elementary step CH3C(CH)O* → CH2C(CH)O* + H* at the Al/Ru-terminated (110) surface of RuAl by r²SCAN+rVV10//rev-vdW-DF2 (remark: the same calculation in rev-vdW-DF2 missed its lab check; the slab's lower magnetic state isn't used) => transition-state energy relative to the adsorbed reactant 0.65 eV
loss of one F atom from adsorbed PF3 to the surface, forming PF2* and F*, on Al-terminated Ni2Al3(10-11) by RPBE//rev-vdW-DF2 (remark: no saddle, as the path falls straight to the products; further bonds break past the saddle; the top lies below the separated reactants or products) => E_max of the proposed path vs. gas-phase reactant -1.25 eV
4H-silicon carbide, P(C)–V(C) center, hk configuration on C sites, total magnetic moment 0 μ_B for q = +1 and 1 μ_B for q = 0 by DD-r²SCAN (remark: one charge is never the lowest (negative U); such values missed their lab check) => PL band width W(0 K) for electron capture by the +1 state 0.35 eV, PL FWHM (0 K, hole capture, initial charge 0) 0.40 eV
Si-O scission by H3PO4(aq) in Si(OH)3-OTi(OH)3 (Ti silicate cluster), 3 additional explicit water molecules, 1 M etchant, associative mechanism by PBE0-D3(BJ)/SMD//B3LYP-D4 (remark: this method missed its lab check; includes the metal's uptake of water; the metal may hold too few waters; forms with a further bridge, which can be much lower, were left out) => Gibbs free energy of the reactant complex relative to the separated reactants at 25 °C -15.0 kJ mol⁻¹, Gibbs free energy of the first transition state (Si-O bond formation) relative to the separated reactants at 25 °C 31.8 kJ mol⁻¹, Gibbs energy of the addition intermediate at 25 °C measured from the isolated reactants 27.0 kJ mol⁻¹, free energy of the second transition state (Si–O bond breaking) relative to the isolated reactants at 25 °C 50.1 kJ mol⁻¹, ΔG of the product complex vs. separated reactants (25 °C) 7.9 kJ mol⁻¹
fivefold site on the (100) surface of ScF3, reaction Sc* + NMe3(g) → Sc(NMe3)* at a top Sc atom (originally bonded to 5 F), in-plane supercell area: 1.62 nm2 by ωB97M-V//r²SCAN+rVV10 (remark: not checked against measurements; includes a rearrangement of the surface) => reaction energy of the ligand's uptake -1.81 eV
bilayer of MoSiGeN4 (N-Si-N-Mo-N-Ge-N from the bottom) on WSi2N4 sliding from AbBcBbA BcCaCcB to AbBcBbA CaAbAaC stacking, stacking notation starts at the bottom, capitals mark anions, common in-plane lattice imposed on the layers by optB86b-vdW (remark: not checked against measurements; this method probably binds layers somewhat too strongly) => interlayer binding energy (in AbBcBbA BcCaCcB stacking) 27.13 meV/Å², sliding barrier (out of AbBcBbA BcCaCcB stacking) 12.59 meV per unit cell, sliding barrier per area (out of AbBcBbA BcCaCcB stacking) 1.694 meV/Å², sliding barrier (out of AbBcBbA CaAbAaC stacking) 12.49 meV per unit cell
non-crystalline In-Zn oxide of metal composition In:Zn = 5:1, O atom (of a hydroxyl; neighbours Zn at 1.96 Å (which has 4 O), In at 2.21 Å (6 O), In at 2.39 Å (6 O); H at 1.009 Å; 1.01 Å from the defect) at interstitial H (charge +1; as a hydroxyl; nearest metals Zn at 2.4 Å, In at 2.6 Å, In at 2.7 Å, In at 2.8 Å and Zn at 2.8 Å) by LAK with a full core hole on r²SCAN geometries (remark: such values missed their lab check; a learned potential made the glass) => shift in the O K-edge absorption threshold with respect to the same atom without the defect 2.36 eV, O K-edge absorption centroid shift relative to the same atom without the defect 1.32 eV
near-interface Si dangling bond backed by three O, SiO2 on Si0.5Ge0.5(001) strained to Si, 3.6 Å into the amorphous SiO2 from interface 2, total charge 0, reaction: Si-Cl + H2O → Si-OH + HCl by HISS (remark: one path at one site in one model; not checked against measurements) => saddle-point energy measured from the neutral passivated site and a gas-phase H2O molecule at infinite separation 1.23 eV, final-state energy EFS measured from the neutral passivated site and gas-phase H2O at infinite separation -0.24 eV
aqueous [Sc(C6H5O2)(H2O)6]²⁺, pentagonal bipyramidal, singlet, ligand bound by 1 phenolic O, protonated at phenolic O; ligand, in any protonation state: catecholate by ωB97M-V/SMD//B3LYP-D4 with 12 explicit outer waters => net IAO charge on the outer-sphere waters 0.63 e
vacuum-separated ZrO2 (111) slab containing 6 cation layers and constructed from the monoclinic structure (space group P21/c), bare, 1 Ti substituting Zr per 49 Å² of cell area, dopants in the first cation layer at the surface by r²SCAN on r²SCAN+rVV10 geometries (remark: the same calculation in r2SCAN+rVV10 missed its lab check) => energy change on moving Ti from the slab centre to this site (negative if favourable) -0.280 eV per Ti
monoclinic gallium oxide, Fe(Ga)–Li(Ga) center, charge 0, spin 5/2, on the Ga site with 4 O at a mean 1.84 Å and the Ga site with 6 O at a mean 2.00 Å, about C1 symmetry, nucleus: O with 1 Li at 2.00 Å and 2 Ga at 2.01 to 2.02 Å, 4.3 Å from the atom with the most spin by HSE06 hybrid DFT => atomic p spin population ρp (PAW sphere) 0.724 electrons
sapphire (alumina), Zn(Al)–H(i) center, charge -1, spin 1/2, about C3 symmetry, nucleus: Al with 6 O at 1.88 to 1.97 Å and 1 H at 1.95 Å, 1.95 Å from the atom with the most spin by HSE06 hybrid DFT (remark: this charge is never the stable one; the isotropic part lacks core polarization) => smallest-magnitude principal component of A(²⁷Al) -20.8 MHz, aluminum-27 A-tensor principal value ranked second by magnitude -28.3 MHz, ²⁷Al principal hyperfine constant Aii (largest in magnitude) -28.3 MHz
OH-terminated m-ZrO2(-111) (4.5 bridging OH nm⁻²), surface Zr atom (bonded to 6 O, and to N of the adsorbate; 1.2 Å below the adsorbate-free surface's top heavy atom) beside the adsorbed product of the step O-Zr(C5H5)(NMe2)2* → O-Zr(C5H5)(NMeCH2)* + HNMe2 (earlier: ZrCp(NMe2)3 binds at O-H and loses NMe2 as HNMe2), at a coverage of 0.75/nm² by PBEsol ΔSCF on r²SCAN+rVV10 geometries (remark: its lab check passed, but had no case like this; the product may have lower forms; less sure, as electrons probably drifted into a level that the hole pulls down; less sure for a transition metal in a compound) => Zr 3d5/2 CLS relative to the substrate component 0.01 eV
anatase titanium dioxide [I41/amd], Ni(Ti) defect, charge +1, spin 1/2, about Cs symmetry, nucleus: Ni with 6 O at 1.84 to 1.88 Å, part of the defect, 1.84 Å from the atom with the most spin by HSE06 hybrid DFT (remark: transition-metal guests' couplings missed their lab check; a lower, rearranged state exists) => smallest-magnitude principal value of the ⁶¹Ni hyperfine tensor 13.9 MHz, intermediate-magnitude principal value of the ⁶¹Ni hyperfine tensor 15.5 MHz, ⁶¹Ni A-tensor principal value of greatest magnitude 25.4 MHz, core spin-polarization part of the ⁶¹Ni Fermi contact interaction -2.23 MHz
pristine Mo(110) slab, band of the wag of CH2 bonded to three Mo (one mode per cell) at the reacting site after the step Me* → CH2* + H* (earlier: Me is adsorbed alone), slab model with a cell area of 1.1 nm² by rev-vdW-DF2 (remark: not checked against measurements; the product may have lower forms) => IR intensity per cell with the field normal to the surface 0.0 km/mol
anatase TiO2 (101) (bulk I41/amd, free-standing slab, 6 cation layers), p(2×1), clean surfaces, 1 substitutional La at Ti sites with 1 F at O sites per 39 Å² cell, dopants in the middle of the film by r²SCAN+rVV10 (remark: not checked against measurements) => average bond-vector distortion on doping, cation layer 1 from the surface, two-face average 0.04 Å, average bond-vector distortion on doping, cation layer 2 from the surface, two-face average 0.10 Å, average bond-vector distortion on doping, cation layer 3 from the surface, two-face average 0.23 Å